Computed values

trigonal Si₉O₁₇ [P3₁, no. 144] by r2SCAN meta-GGA => m*_DOS,e 6.10 m_e, DOS effective mass md* for holes 3.85 m_e, minimum interband spacing to the next-higher band over near-edge electron states 0.00 eV, lightest principal electron mass 0.95 m_e, energy separation between the CBM and the opposite-spin conduction band edge 0.00 eV, vertical energy gap from the conduction band edge to the next band up 0.07 eV